Computed values

Nb6AuIn (P4/mmm)
functional: r2SCAN meta-GGA
total magnetic moment per atom: 0.00 Bohr magnetons per atom

(012)-oriented HfNi3 surface (Pmmn), no spin
functional: r²SCAN+rVV10
work function Φ: 4.15 eV

NaGeSbTe3 (Cm)
functional: r²SCAN+rVV10
total magnetic moment per atom: 0.00 Bohr magnetons per atom

GeSi2As3 (C2/m)
functional: optB86b-vdW
enthalpy of formation: -0.06 eV/atom

Ag2CdIn2Sn (Fmm2)
functional: r²SCAN+rVV10
cell volume per atom: 21.8 Å^3/atom

AgInSeS (I2_12_12_1)
functional: r²SCAN+rVV10
K0: 58 GPa

MgCdTeSe (R3m)
functional: HSE06 hybrid DFT
theoretical direct band gap: 1.80 eV

(111)-oriented SrSn3Te4 surface (P4/mmm)
functional: r²SCAN+rVV10
surface energy σ: 0.35 J m-2

Y2TeS2 (Immm)
functional: r²SCAN+rVV10
K0: 52 GPa

Ag2HgSnTe4 (I-42m)
functional: r²SCAN+rVV10
total magnetic moment per atom: 0.00 Bohr magnetons per atom

Bi3InO6 (Cmc21)
functional: r2SCAN meta-GGA
total magnetic moment per atom: 0.00 Bohr magnetons per atom

Sc3AlSi2 (Immm)
functional: r2SCAN meta-GGA
cell volume per atom: 18.8 Å^3/atom